Relaxed structures from a DFT study of interstitial B at the C core of the Frank partial of vacancy type in SiC (P63mc)

They can include metastable forms and reference structures, such as a clean host or a free molecule. Learned potentials proposed many of the starting structures, and made any amorphous part.

The defect in the dipole's cell (BC360Si360, net moment 1 μB), relaxed in r2SCAN:
721
Lattice="15.9459 -19.0004 0.0069 16.0182 19.0004 0.1043 0 0 12.3107" pbc="T T T"
Si 21.263 -10.885 0.047
C 15.935 -9.074 0.032
Si 19.472 -8.435 0.049
C 14.198 -6.489 0.046
C 10.735 -3.737 0.04
C 21.251 -8.997 0.053
C 19.481 -6.547 0.068
Si 15.984 -5.931 0.063
Si 21.236 -5.866 0.072
C 16.037 -4.06 0.094
C 21.255 -4 0.09
Si 17.802 -3.438 0.102
Si 12.578 -3.344 0.078
C 17.889 -1.566 0.139
C 12.8 -1.527 0.115
Si 11.127 -0.865 0.123
Si 16.151 -0.937 0.142
Si 21.365 -0.914 0.144
C 9.029 2.922 0.096
C 14.301 3.41 0.143
C 19.497 3.422 0.147
Si 10.768 3.774 0.126
Si 21.252 3.991 0.142
Si 16.04 4.056 0.139
C 10.702 5.622 0.103
Si 7.117 5.749 0.068
C 16.015 5.93 0.115
C 21.278 5.853 0.105
Si 12.468 6.383 0.108
Si 17.774 6.571 0.11
C 7.126 7.656 0.065
C 12.471 8.258 0.091
C 17.769 8.463 0.09
Si 10.661 8.683 0.082
Si 15.992 9.079 0.089
C 10.662 10.563 0.064
C 11.209 0.931 0.165
C 16.141 0.928 0.175
Si 9.429 1.14 0.22
Si 14.406 1.549 0.177
Si 19.546 1.551 0.211
C 21.281 0.916 0.296
Si 6.332 0.267 1.329
C 25.258 0.462 1.345
Si 4.436 -2.311 1.444
C 4.452 -0.358 1.378
Si 0.774 0.322 1.44
C 16.776 -16.755 1.483
C 18.615 -14.202 1.531
C 13.231 -14.037 1.507
Si 15.03 -13.488 1.521
C 15.041 -11.57 1.547
C 9.73 -11.096 1.522
Si 13.285 -10.822 1.54
C 7.944 -8.384 1.509
Si 11.514 -8.148 1.542
C 6.162 -5.669 1.492
Si 7.968 -5.21 1.488
C 8.011 -3.279 1.46
C 2.61 -2.906 1.46
Si 24.232 -1.104 1.537
C 30.881 -0.308 1.547
Si 27.182 0.532 1.483
C 6.339 2.3 1.505
Si 2.659 2.875 1.486
Si 20.404 -13.519 1.557
C 20.4 -11.589 1.578
Si 18.606 -10.997 1.566
C 18.598 -9.097 1.582
C 13.266 -8.931 1.556
C 23.923 -8.747 1.601
Si 16.83 -8.458 1.577
Si 22.117 -8.306 1.596
C 16.845 -6.568 1.6
C 22.117 -6.438 1.608
C 11.521 -6.268 1.559
Si 18.611 -5.938 1.61
Si 13.341 -5.833 1.589
Si 23.864 -5.712 1.599
C 18.651 -4.065 1.636
C 13.404 -3.983 1.629
C 23.844 -3.892 1.596
Si 15.19 -3.418 1.639
Si 20.4 -3.405 1.637
Si 9.874 -3.063 1.585
Si 25.497 -2.978 1.592
C 29.102 -2.935 1.57
C 10.216 -1.295 1.633
B 9.13 -0.226 1.604
C 27.363 2.522 1.567
Si 29.184 3.027 1.583
Si 8.056 3.3 1.635
Si 23.879 3.802 1.577
C 8.032 5.217 1.616
C 23.933 5.649 1.591
Si 25.754 6.006 1.605
Si 9.78 6.102 1.637
Si 20.417 6.509 1.642
C 9.797 7.984 1.622
Si 7.981 8.375 1.605
C 15.124 8.422 1.631
C 20.418 8.392 1.623
Si 23.994 8.726 1.613
Si 13.331 8.944 1.627
Si 18.654 9.075 1.625
C 13.318 10.842 1.607
C 18.637 10.972 1.608
Si 11.509 11.298 1.601
Si 22.201 11.418 1.61
Si 16.853 11.631 1.606
C 11.492 13.212 1.589
C 16.831 13.552 1.588
Si 13.212 14.086 1.583
Si 18.627 14.169 1.587
Si 14.962 16.753 1.562
C 15.298 -1.555 1.683
C 20.499 -1.544 1.677
Si 13.571 -0.92 1.696
Si 18.742 -0.938 1.684
C 13.581 0.925 1.734
C 18.705 0.927 1.74
Si 16.968 1.561 1.715
C 11.681 3.326 1.688
C 16.902 3.438 1.682
C 22.095 3.361 1.685
Si 13.417 3.99 1.679
Si 18.646 4.056 1.681
C 13.376 5.842 1.652
C 18.644 5.932 1.653
Si 15.13 6.536 1.65
Si 11.838 1.509 1.755
Si 22.172 1.516 1.874
C 8.094 0.068 2.55
Si 24.479 1.277 2.831
C 6.893 -0.623 2.92
C 14.035 -16.692 3.013
Si 15.868 -16.099 3.026
Si 12.381 -13.297 3.05
Si 8.844 -7.848 3.049
C 8.828 -5.949 3.037
Si 5.28 -4.973 3.025
C 5.28 -3.057 2.999
Si 7.093 -2.565 2.978
C 1.689 -0.331 2.976
C 28.053 -0.27 3.045
Si 3.527 0.297 2.954
C 3.574 2.232 3.022
Si 5.392 2.909 3.049
C 15.911 -14.174 3.056
Si 17.71 -13.558 3.072
C 17.716 -11.638 3.099
C 12.383 -11.383 3.074
Si 15.941 -10.97 3.091
Si 21.263 -10.886 3.125
Si 10.636 -10.568 3.065
C 15.935 -9.075 3.109
C 21.251 -8.997 3.13
C 10.599 -8.677 3.075
Si 14.178 -8.367 3.102
Si 19.473 -8.436 3.126
Si 24.797 -8.042 3.14
C 14.198 -6.489 3.125
C 19.482 -6.548 3.146
C 24.798 -6.171 3.137
Si 15.984 -5.93 3.141
Si 21.236 -5.867 3.149
Si 10.662 -5.582 3.104
Si 26.518 -5.27 3.134
Si 22.993 -3.317 3.134
C 26.491 -3.341 3.128
Si 28.152 -2.335 3.104
C 23.161 -1.421 3.107
Si 29.951 0.354 3.082
C 24.698 3.095 3.095
Si 26.543 3.326 3.115
C 5.38 4.872 3.091
C 26.601 5.249 3.14
Si 7.116 5.747 3.144
Si 23.076 6.332 3.141
C 7.126 7.654 3.142
C 10.662 10.563 3.142
C 21.299 10.846 3.149
C 15.971 10.978 3.148
Si 14.171 11.551 3.143
Si 19.526 11.576 3.147
C 14.14 13.491 3.125
C 19.503 13.485 3.131
Si 15.918 14.183 3.124
C 15.888 16.112 3.106
Si 17.707 16.744 3.1
C 16.036 -4.06 3.173
C 21.256 -4 3.167
C 10.713 -3.726 3.154
Si 17.8 -3.438 3.18
Si 12.551 -3.336 3.173
C 17.884 -1.565 3.218
C 12.696 -1.508 3.243
Si 16.145 -0.935 3.224
Si 21.365 -0.913 3.222
C 8.997 2.929 3.223
C 14.3 3.409 3.222
C 19.497 3.422 3.224
Si 10.739 3.769 3.219
Si 21.252 3.992 3.219
Si 16.038 4.056 3.217
C 10.694 5.62 3.186
C 16.013 5.93 3.193
C 21.278 5.853 3.183
Si 12.462 6.38 3.187
Si 17.773 6.571 3.188
C 23.077 8.206 3.15
C 12.47 8.256 3.169
C 17.768 8.462 3.168
Si 10.66 8.682 3.16
Si 21.321 8.957 3.159
Si 15.991 9.076 3.166
Si 10.975 -0.877 3.261
C 10.965 0.912 3.3
C 16.135 0.93 3.254
Si 14.398 1.549 3.259
Si 19.547 1.552 3.288
C 21.282 0.916 3.373
Si 9.138 1.116 3.597
Si 6.163 0.203 4.445
C 25.26 0.461 4.423
C 7.975 -3.331 4.526
C 2.592 -2.919 4.543
Si 4.407 -2.332 4.533
C 4.371 -0.381 4.511
Si 0.767 0.32 4.525
C 16.772 -16.755 4.562
C 18.613 -14.202 4.609
C 13.231 -14.037 4.585
Si 15.029 -13.489 4.598
Si 20.402 -13.517 4.636
C 15.041 -11.571 4.625
C 9.73 -11.097 4.6
Si 18.606 -10.997 4.644
Si 13.285 -10.823 4.617
C 13.266 -8.931 4.634
C 7.942 -8.386 4.587
Si 11.514 -8.15 4.621
C 11.522 -6.27 4.64
C 6.152 -5.683 4.568
Si 7.958 -5.234 4.563
C 29.101 -2.936 4.649
Si 24.233 -1.104 4.614
C 30.877 -0.309 4.628
Si 27.183 0.531 4.56
C 6.317 2.276 4.586
C 27.363 2.521 4.645
Si 2.654 2.875 4.567
Si 14.959 16.751 4.642
C 20.4 -11.588 4.657
C 18.597 -9.097 4.659
C 23.923 -8.748 4.679
Si 16.83 -8.458 4.654
Si 22.117 -8.306 4.674
C 16.846 -6.569 4.677
C 22.118 -6.438 4.685
Si 18.612 -5.938 4.687
Si 13.341 -5.833 4.666
Si 23.865 -5.712 4.677
C 18.652 -4.065 4.712
C 13.402 -3.983 4.706
C 23.845 -3.892 4.673
Si 15.187 -3.418 4.716
Si 20.401 -3.405 4.714
Si 9.801 -3.017 4.682
Si 25.497 -2.979 4.669
Si 29.184 3.026 4.661
Si 8.021 3.331 4.731
Si 23.879 3.803 4.654
C 8.018 5.234 4.706
C 23.934 5.649 4.668
C 13.373 5.84 4.73
C 18.644 5.932 4.731
Si 25.754 6.005 4.683
Si 9.776 6.103 4.719
Si 15.128 6.535 4.728
Si 20.417 6.509 4.72
C 9.795 7.984 4.703
Si 7.979 8.375 4.684
C 15.123 8.421 4.709
C 20.418 8.391 4.702
Si 23.994 8.725 4.691
Si 13.329 8.942 4.705
Si 18.654 9.074 4.705
C 13.317 10.84 4.686
C 18.635 10.97 4.691
Si 11.508 11.297 4.679
Si 22.196 11.411 4.689
Si 16.851 11.628 4.685
C 11.492 13.212 4.667
C 16.826 13.547 4.668
Si 13.211 14.086 4.661
Si 18.619 14.16 4.666
C 15.283 -1.553 4.758
C 20.5 -1.544 4.754
C 9.925 -1.18 4.84
Si 13.553 -0.918 4.775
Si 18.742 -0.937 4.759
C 13.552 0.926 4.793
C 18.706 0.928 4.815
Si 11.804 1.501 4.829
Si 16.969 1.563 4.789
C 11.68 3.318 4.76
C 16.903 3.439 4.758
C 22.095 3.361 4.762
Si 13.414 3.988 4.755
Si 18.647 4.057 4.758
Si 22.174 1.516 4.95
C 8.743 -0.078 5.191
C 7.246 -0.547 5.758
Si 24.48 1.277 5.908
Si 7.16 -2.511 6.019
C 14.034 -16.692 6.092
Si 15.866 -16.099 6.106
C 15.91 -14.173 6.134
Si 12.381 -13.297 6.127
Si 10.636 -10.569 6.142
Si 8.845 -7.85 6.127
C 8.829 -5.952 6.112
Si 5.302 -4.954 6.101
C 5.326 -3.011 6.073
C 1.675 -0.33 6.069
C 28.053 -0.27 6.124
Si 3.503 0.296 6.055
C 3.566 2.233 6.105
Si 5.387 2.91 6.13
Si 17.709 -13.557 6.15
C 17.715 -11.637 6.176
C 12.383 -11.384 6.152
Si 15.941 -10.97 6.169
Si 21.261 -10.883 6.203
C 15.935 -9.075 6.187
C 21.25 -8.995 6.208
C 10.599 -8.678 6.153
Si 14.179 -8.367 6.179
Si 19.472 -8.435 6.204
Si 24.797 -8.041 6.218
C 14.199 -6.489 6.201
C 19.482 -6.548 6.223
C 24.798 -6.171 6.215
Si 15.985 -5.931 6.217
Si 21.237 -5.867 6.227
Si 10.659 -5.572 6.175
Si 26.518 -5.27 6.213
C 16.037 -4.06 6.248
C 21.257 -4.001 6.244
C 10.705 -3.707 6.217
Si 12.549 -3.336 6.245
Si 22.994 -3.317 6.211
C 26.491 -3.341 6.206
Si 28.152 -2.335 6.183
C 23.162 -1.421 6.184
Si 29.95 0.355 6.163
C 24.698 3.095 6.172
Si 26.543 3.326 6.193
C 5.375 4.874 6.171
C 26.601 5.248 6.218
Si 7.109 5.756 6.23
Si 23.076 6.332 6.219
C 7.123 7.66 6.224
C 23.077 8.206 6.229
C 12.468 8.253 6.247
C 17.768 8.462 6.248
Si 10.659 8.683 6.238
Si 21.321 8.956 6.238
Si 15.991 9.077 6.245
C 10.662 10.563 6.22
C 21.3 10.845 6.23
C 15.97 10.979 6.228
Si 14.171 11.551 6.221
Si 19.533 11.583 6.225
C 14.139 13.491 6.204
C 19.517 13.502 6.208
Si 15.918 14.184 6.204
C 15.885 16.112 6.187
Si 17.703 16.744 6.185
Si 17.801 -3.438 6.255
C 17.883 -1.565 6.291
C 12.689 -1.509 6.314
Si 10.972 -0.869 6.348
Si 16.143 -0.935 6.294
Si 21.368 -0.913 6.297
C 16.13 0.931 6.32
Si 14.39 1.551 6.323
C 8.987 2.865 6.282
C 14.301 3.411 6.295
C 19.499 3.423 6.3
Si 10.736 3.746 6.292
Si 21.253 3.992 6.296
Si 16.039 4.057 6.292
C 10.689 5.605 6.262
C 16.014 5.93 6.27
C 21.279 5.853 6.26
Si 12.46 6.375 6.264
Si 17.773 6.571 6.266
C 11.047 0.921 6.409
C 21.286 0.916 6.449
Si 19.552 1.552 6.362
Si 9.227 1.021 6.583
Si 6.349 0.233 7.427
C 4.479 -0.357 7.539
C 25.258 0.462 7.501
C 16.772 -16.753 7.643
C 6.161 -5.674 7.645
Si 7.967 -5.223 7.635
C 7.995 -3.316 7.59
C 2.616 -2.903 7.618
Si 4.445 -2.306 7.602
Si 0.766 0.322 7.609
Si 27.181 0.532 7.639
Si 2.654 2.878 7.647
C 18.612 -14.2 7.689
C 13.231 -14.037 7.662
Si 15.029 -13.488 7.676
Si 20.4 -13.517 7.715
C 15.04 -11.57 7.702
C 20.398 -11.587 7.735
C 9.73 -11.098 7.678
Si 18.605 -10.996 7.722
Si 13.285 -10.822 7.695
C 18.598 -9.097 7.737
C 13.265 -8.931 7.71
Si 16.83 -8.458 7.731
C 7.943 -8.385 7.665
Si 11.514 -8.147 7.696
C 11.521 -6.265 7.712
Si 13.342 -5.833 7.74
Si 25.497 -2.978 7.747
C 29.101 -2.935 7.728
Si 24.232 -1.104 7.692
C 30.876 -0.307 7.71
C 6.344 2.289 7.657
C 27.362 2.522 7.723
Si 29.183 3.027 7.739
Si 23.879 3.802 7.732
C 23.933 5.649 7.746
C 11.492 13.212 7.745
C 16.834 13.554 7.745
Si 13.211 14.087 7.74
Si 18.631 14.172 7.743
Si 14.96 16.753 7.722
C 23.923 -8.745 7.757
Si 22.117 -8.305 7.751
C 16.847 -6.57 7.753
C 22.117 -6.438 7.763
Si 18.613 -5.938 7.763
Si 23.864 -5.712 7.755
C 18.654 -4.066 7.787
C 13.404 -3.983 7.777
C 23.844 -3.891 7.751
Si 15.19 -3.419 7.79
Si 20.403 -3.405 7.79
Si 9.818 -3.01 7.761
C 15.29 -1.554 7.829
C 20.504 -1.545 7.828
Si 13.563 -0.915 7.845
Si 18.748 -0.937 7.831
Si 8.036 3.312 7.793
C 11.69 3.325 7.835
C 16.906 3.44 7.832
C 22.095 3.361 7.84
Si 13.421 3.994 7.829
Si 18.649 4.057 7.834
C 8.026 5.223 7.776
C 13.376 5.844 7.806
C 18.646 5.933 7.808
Si 25.754 6.005 7.761
Si 9.776 6.1 7.793
Si 15.13 6.538 7.805
Si 20.418 6.51 7.797
C 9.796 7.983 7.778
Si 7.98 8.378 7.761
C 15.124 8.423 7.787
C 20.418 8.392 7.781
Si 23.994 8.726 7.77
Si 13.329 8.942 7.782
Si 18.656 9.078 7.782
C 13.317 10.841 7.763
C 18.639 10.976 7.768
Si 11.509 11.298 7.757
Si 22.2 11.416 7.766
Si 16.855 11.633 7.763
C 9.955 -1.177 7.926
C 13.586 0.929 7.873
C 18.711 0.928 7.886
Si 11.848 1.511 7.914
Si 16.977 1.564 7.856
Si 22.172 1.516 8.029
C 8.771 -0.074 8.214
C 7.286 -0.556 8.808
Si 24.478 1.277 8.986
C 5.344 -3.001 9.148
Si 7.182 -2.507 9.088
C 1.712 -0.324 9.133
Si 3.565 0.306 9.109
C 14.034 -16.691 9.17
Si 15.866 -16.097 9.184
C 15.909 -14.172 9.212
Si 17.709 -13.555 9.229
Si 12.381 -13.296 9.205
C 12.383 -11.383 9.23
Si 15.941 -10.97 9.246
Si 10.636 -10.568 9.219
C 10.599 -8.678 9.228
Si 8.847 -7.846 9.204
C 8.834 -5.945 9.188
Si 5.31 -4.944 9.178
C 28.051 -0.27 9.202
Si 29.948 0.356 9.241
C 3.583 2.239 9.178
Si 5.403 2.91 9.203
C 5.381 4.874 9.245
C 17.715 -11.637 9.254
Si 21.262 -10.883 9.28
C 15.936 -9.075 9.264
C 21.251 -8.995 9.286
Si 14.179 -8.368 9.255
Si 19.472 -8.435 9.282
Si 24.797 -8.04 9.296
C 14.201 -6.491 9.275
C 19.481 -6.547 9.301
C 24.798 -6.17 9.293
Si 15.986 -5.932 9.293
Si 21.236 -5.866 9.305
Si 10.665 -5.571 9.25
Si 26.518 -5.269 9.29
C 16.042 -4.063 9.321
C 21.256 -4 9.322
C 10.718 -3.706 9.292
Si 17.805 -3.439 9.331
Si 12.561 -3.336 9.32
Si 22.993 -3.317 9.289
C 26.49 -3.34 9.284
Si 28.151 -2.334 9.26
C 23.161 -1.42 9.262
C 9 2.867 9.35
C 24.698 3.095 9.25
Si 26.542 3.326 9.271
C 26.6 5.249 9.296
C 10.692 5.61 9.337
Si 7.113 5.755 9.3
C 16.018 5.933 9.347
C 21.278 5.853 9.338
Si 23.076 6.332 9.297
Si 12.463 6.378 9.341
Si 17.776 6.573 9.343
C 7.124 7.659 9.297
C 23.077 8.207 9.307
C 12.469 8.255 9.324
C 17.77 8.465 9.324
Si 10.66 8.683 9.315
Si 21.322 8.959 9.316
Si 15.993 9.08 9.322
C 10.661 10.563 9.297
C 21.303 10.85 9.307
C 15.973 10.982 9.305
Si 14.173 11.553 9.298
Si 19.536 11.588 9.303
C 14.143 13.494 9.281
C 19.525 13.509 9.286
Si 15.924 14.188 9.281
C 15.896 16.117 9.263
Si 17.721 16.752 9.259
C 17.898 -1.567 9.363
C 12.715 -1.51 9.386
Si 11.006 -0.863 9.422
Si 16.164 -0.936 9.362
Si 21.366 -0.914 9.376
C 16.16 0.93 9.391
Si 14.434 1.556 9.389
Si 19.546 1.551 9.441
C 14.312 3.415 9.368
C 19.497 3.422 9.379
Si 10.748 3.753 9.365
Si 21.252 3.992 9.375
Si 16.046 4.06 9.368
C 11.074 0.928 9.475
C 21.282 0.916 9.528
Si 9.251 1.027 9.613
Si 6.376 0.238 10.513
C 4.501 -0.352 10.616
C 25.257 0.462 10.579
C 16.776 -16.752 10.717
C 13.23 -14.037 10.74
C 7.945 -8.381 10.743
C 6.166 -5.667 10.723
Si 7.973 -5.216 10.713
C 8.009 -3.307 10.67
C 2.626 -2.898 10.695
Si 4.459 -2.3 10.679
Si 0.779 0.324 10.676
Si 27.181 0.532 10.717
C 6.36 2.295 10.736
Si 2.66 2.878 10.72
C 18.615 -14.199 10.764
Si 15.029 -13.488 10.754
Si 20.404 -13.516 10.79
C 15.041 -11.57 10.78
C 20.4 -11.587 10.811
C 9.73 -11.096 10.755
Si 18.606 -10.996 10.799
Si 13.286 -10.823 10.773
C 18.597 -9.097 10.815
C 13.267 -8.932 10.788
C 23.923 -8.747 10.834
Si 16.829 -8.457 10.81
Si 22.117 -8.306 10.829
Si 11.516 -8.151 10.771
C 16.845 -6.568 10.832
C 22.117 -6.438 10.841
C 11.526 -6.274 10.783
Si 18.611 -5.938 10.842
Si 13.346 -5.837 10.815
Si 23.864 -5.711 10.833
C 13.415 -3.991 10.848
C 23.844 -3.891 10.829
Si 9.835 -3.008 10.835
Si 25.496 -2.978 10.825
C 29.103 -2.934 10.804
Si 24.231 -1.104 10.77
C 30.883 -0.306 10.781
C 27.362 2.522 10.801
Si 29.183 3.027 10.817
Si 23.878 3.802 10.81
C 8.028 5.232 10.847
C 23.933 5.649 10.824
Si 25.754 6.006 10.839
Si 7.98 8.376 10.838
Si 23.995 8.728 10.847
C 13.318 10.842 10.84
C 18.64 10.978 10.845
Si 11.509 11.298 10.834
Si 22.202 11.421 10.843
Si 16.856 11.635 10.84
C 11.493 13.213 10.822
C 16.838 13.557 10.823
Si 13.212 14.088 10.816
Si 18.636 14.177 10.821
Si 14.964 16.755 10.796
C 18.651 -4.065 10.867
Si 15.2 -3.421 10.863
Si 20.401 -3.405 10.869
C 15.328 -1.559 10.894
C 20.501 -1.545 10.909
Si 13.617 -0.915 10.899
Si 18.744 -0.938 10.913
C 13.643 0.928 10.925
Si 11.926 1.53 10.945
Si 16.971 1.561 10.943
Si 8.048 3.331 10.855
C 11.708 3.339 10.904
C 16.902 3.438 10.913
C 22.094 3.361 10.918
Si 13.434 4.001 10.904
Si 18.647 4.056 10.914
C 13.383 5.85 10.883
C 18.645 5.932 10.886
Si 9.78 6.105 10.869
Si 15.134 6.541 10.882
Si 20.418 6.51 10.875
C 9.797 7.985 10.855
C 15.126 8.425 10.864
C 20.418 8.393 10.858
Si 13.331 8.944 10.859
Si 18.656 9.079 10.86
C 9.993 -1.172 10.99
C 18.707 0.927 10.971
Si 22.171 1.515 11.107
C 8.814 -0.061 11.242
C 7.323 -0.546 11.91
Si 24.478 1.277 12.064
C 14.036 -16.691 12.247
C 5.351 -2.994 12.229
Si 7.194 -2.497 12.173
C 1.704 -0.324 12.204
Si 3.552 0.305 12.178
Si 15.868 -16.098 12.259
C 15.911 -14.173 12.289
Si 17.711 -13.557 12.306
Si 12.38 -13.296 12.283
C 17.716 -11.637 12.332
C 12.383 -11.383 12.307
Si 15.941 -10.97 12.324
Si 10.636 -10.567 12.297
C 10.6 -8.675 12.307
Si 14.178 -8.367 12.334
Si 8.845 -7.843 12.283
C 8.833 -5.94 12.27
Si 10.671 -5.586 12.319
Si 5.313 -4.941 12.257
Si 28.153 -2.334 12.337
C 23.16 -1.421 12.341
C 28.053 -0.27 12.278
Si 29.952 0.356 12.315
C 3.582 2.238 12.251
Si 5.401 2.913 12.278
C 24.697 3.095 12.328
Si 26.542 3.326 12.349
C 5.382 4.875 12.321
C 15.894 16.117 12.338
Si 17.717 16.751 12.332
Si 24.797 -8.041 12.374
C 24.798 -6.171 12.37
Si 26.518 -5.27 12.367
Si 22.992 -3.317 12.367
C 26.491 -3.34 12.361
C 26.6 5.249 12.373
Si 23.076 6.332 12.374
C 23.077 8.207 12.383
Si 21.322 8.959 12.393
C 21.303 10.85 12.383
C 15.972 10.981 12.381
Si 14.172 11.553 12.375
Si 19.537 11.588 12.381
C 14.142 13.493 12.358
C 19.527 13.51 12.364
Si 15.922 14.188 12.357
